BeIr2YSi [I4mm] by DFT-PBEsol -> magnetic moment per atom 0.00 Bohr magnetons per atom
K2Mo3As3 [P-6m2] by r²SCAN+rVV10 -> E_f -0.42 eV per atom
C14 Mg2Lu [P6_3/mmc] by DFT-r2SCAN -> theoretical density 5.01 g/cm^3, E_compound − E_competing phases -13 meV per atom, cohesive energy Ec 2.63 eV per atom, total DOS at the Fermi energy 0.76 per eV per atom
WSI4 [I4] by r²SCAN+D4 -> potential well depth ΔE of the polar state 52.9 meV per atom